Simulation summary

| Compound | System | Functional | Remark | Zero-point correction to the reaction energy (from the separated reactants to the product) [eV] |
|---|---|---|---|---|
| clean Si(001)-(2×1) terraces separated by rebonded SB steps | reaction SiH2(g) → SiH2* (addition to dangling bonds; the Si atom bridges the two sites) at the two atoms of the upper terrace's last dimer (bare Si and bare Si), in-plane supercell area 4.73 nm² | r2SCAN+rVV10 | a structure isn't fully relaxed; the steps were kept buckled, though a level form with spins is lower in some methods | 0.16 |